## calcium zinc silicide CaZn2Si2 (I4/mmm)
DFT (PBEsol) results
PBEsol orientation-averaged coefficient of linear thermal expansion α at room temperature in the full quasiharmonic approximation: 17.4 ppm/K
PBEsol percentage of the other modes' thermal expansion cancelled at room temperature by phonons that stiffen on expansion: 0.0 %

## intermetallic NaMg2Pd2Pt (P4/mmm), compare: mixture
PBEsol against the same mixture results
PBEsol energy relative to the mixture of competing phases: 52 meV per atom

## A15 Nb3Ir
DFT (LDA) results
calculated energy gap: 0.00 eV
measured: band gap 0 eV (A15, a metal, no gap)

## potassium copper phosphide K3Cu3P2 (R-3m)
DD-r2SCANH with spin-orbit coupling results
bandgap difference (lowest direct − fundamental, DD-r2SCANH): 0.08 eV